First-principles data

* amorphous Si$_{2}$N$_{2}$O functionalized with NH$_{2}$ at 1.7/nm², OH at 3.4/nm² and NH at 3.4/nm², reaction O-H* + SiH4 → O-SiH3* + H2, simulation cell cross-section 1.18 nm²: rev-vdW-DF2//r2SCAN+rVV10 (remark: not checked against measurements; its edge-sharing tetrahedra may be unusually reactive; one patch of a glass that a learned potential made; the gaseous product is hardly bound there; the slab has a lower form) reaction energy before product desorption, relative to the separated reactants -0.87 eV
* vitreous Al$_{2}$SiO$_{5}$, reaction Si-O + NH3 → Si-NH2 + H-O of one molecule with one Si-O bond, for cleavage of an individual 1.61 Å Si–O bond chosen for a low-lying transition state, target Si bearing 4 O, departing O shared by 1 Si and 1 Al, bridging angle 122°: r2SCAN on r2SCAN+rVV10 geometries (remark: the same calculation in r2SCAN+rVV10 missed its lab check on reaction energies; a learned potential made the glass; other bonds change too; the search is unsure in glasses with a metal; the attacked bond doesn't fully break) ΔE$_{rxn}$ (vs. free molecule + empty glass, negative = favourable) 0.62 eV
* clean (0001) surface of ruthenium, reaction SiMe3(NEt2) → C7H18NSi* + H* (by C-H scission; SiMe3(NEt2) = (diethylamino)trimethylsilane), simulation cell cross-section 1.01 nm²: optB88-vdW//r2SCAN+rVV10 (remark: not checked against measurements) reaction energy from the separated reactants to the adsorbed products, with the surface annealed -1.49 eV
* silicon oxycarbide (amorphous, 9 at% C, 0 at% H, model formula Si$_{42}$C$_{10}$O$_{64}$), reaction Si-C + NH3 → Si-NH2 + H-C of one molecule with one Si-C bond, cleavage of one 2.05 Å bond chosen for a low-lying transition state, between an attacked Si bonded to 2 O and 2 C and a leaving C bonded to 4 Si at 100°, 101° and 113° to the cleaved bond: rev-vdW-DF2 on r2SCAN+rVV10 geometries (remark: the same calculation in r2SCAN+rVV10 missed its lab check on reaction energies; the glass is a bond-switching model) ΔE$_{rxn}$ (vs. free molecule + empty glass, negative = favourable) -0.25 eV
* loss of one H atom from adsorbed CH$_{3}$CH$_{2}$OH to the Mo(110) surface, leaving CH$_{3}$CHOH* and H*, at a CH$_{2}$CHCHCH$_{2}$ precoverage of 1.8 per nm², cell cross-section 1.12 nm^2: rev-vdW-DF2 (remark: not checked against measurements) energy change of the surface reaction, each species adsorbed on its own -0.45 eV
* conversion of adsorbed AlH$_{2}$ and adsorbed CuCl into adsorbed AlH$_{2}$Cl and adsorbed Cu on Al-terminated θ-CuAl$_{2}$(001): r2SCAN+rVV10//rev-vdW-DF2 (remark: this method puts whole depositions too far uphill; the surface itself rearranges) energy change of the surface reaction, each species adsorbed on its own -0.25 eV
* a-SiC:H with 42 at.% H (modeled as Si$_{40}$C$_{44}$H$_{60}$), reaction Si-CH3 + H2O → Si-OH + CH4 of one molecule with one Si-CH3 bond, one representative reaction site, r(Si–C) = 1.88 Å, first shell of attacked Si: 1 H + 3 C, of leaving C: 3 H + 1 Si, at 109°, 111° and 115° from the C–Si bond: PBE0-D3(BJ) on r2SCAN+rVV10 geometries (remark: the same calculation in r2SCAN+rVV10 missed its lab check on reaction energies; the glass is a bond-switching model) E$_{products}$ − E$_{reactants}$ (free molecule and empty glass as reactants, byproduct removed to the gas phase) -1.14 eV
* reaction Rh(cyclo[CH2CHCHCHCHCH])(EtCp)* → Rh(EtCp)* + cyclo[CH2CHCHCHCHCH]* on Rh(211): r2SCAN+rVV10//rev-vdW-DF2 (remark: this method puts whole depositions too far uphill; a bond is so stretched that an adsorbate may be little more than its pieces; the slab's lower magnetic state isn't used) energy change of the surface reaction, each species adsorbed on its own -0.40 eV
* the reaction IrCp(CO)* → Ir(CO)* + (Cp)* on Si-terminated IrSi(011) (axes b < a < c): r2SCAN+rVV10//rev-vdW-DF2 (remark: this method puts whole depositions too far uphill) energy change of the surface reaction, each species adsorbed on its own -0.15 eV
* reaction AlCpI* → Al(Cp)* + I* on Al/Ni-terminated NiAl(110): optB88-vdW//rev-vdW-DF2 (remark: this method puts whole depositions too far uphill) energy change of the surface reaction, each species adsorbed on its own -0.41 eV
* decomposition of adsorbed SiHN(C(CH$_{3}$)(NCH$_{3}$))(CH$_{3}$) to adsorbed SiN(C(CH$_{3}$)(NCH$_{3}$))(CH$_{3}$) and an adsorbed hydrogen atom on the silicon-terminated (111) surface of NiSi$_{2}$: optB88-vdW//rev-vdW-DF2 (remark: not checked against measurements) energy change of the surface reaction, each species adsorbed on its own 0.06 eV
* reaction Ni(iPr-dad)2* → Ni(iPr-dad)* + iPr-dad* on Ni-terminated δ-Ni2Si(100) (axes b < a < c), iPr-dad: 1,4-diisopropyl-1,4-diazabutadiene: rev-vdW-DF2 (remark: this method puts whole depositions too far uphill) energy change of the surface reaction, each species adsorbed on its own -2.40 eV
* the reaction CoCp2* → Co(cyclo[CCHCHCHCH])(Cp)* + H* on Co/Si-terminated CoSi(100): RPBE//rev-vdW-DF2 (remark: this method puts whole depositions too far uphill) energy change of the surface reaction, each species adsorbed on its own -0.05 eV
* clean (001)-oriented slab of monoclinic HfO$_{2}$, etch step NF3(g) → F (on 2 Hf) + NF2 (on 1 Hf) (NF3 breaking its N-F bond), 1.06 nm^2 surface supercell: rev-vdW-DF2//r2SCAN+rVV10 (remark: not checked against measurements; its electronic state is in doubt; the surface is metastable, as it has a lower form) reaction energy with the separated reactants as the zero of energy -0.78 eV
* step in which surface-bound Al(N(CH3)2)3 and RhCl(PF3)2 react to leave Al(N(CH3)2)3Cl and Rh(PF3)2 bound to the (110) face of RhAl terminated by aluminum and rhodium: r2SCAN+rVV10//rev-vdW-DF2 (remark: this method puts whole depositions too far uphill) energy change of the surface reaction, each species adsorbed on its own -0.79 eV
* methylated amorphous SiO2 (a model of SiOCH), with 2.8 Si-CH3 and 1.4 OH per nm², reaction O-H* + AlCl3 → O-AlCl2* + HCl, 1.45 nm² cell: ωB97M-V//r2SCAN+rVV10 (remark: not checked against measurements; one patch of a glass that a learned potential made; the slab may have a lower form) reaction energy before product desorption, relative to the separated reactants -0.76 eV, energy of the separated products relative to the separated reactants -0.31 eV, desorption energy of the gaseous by-product 0.45 eV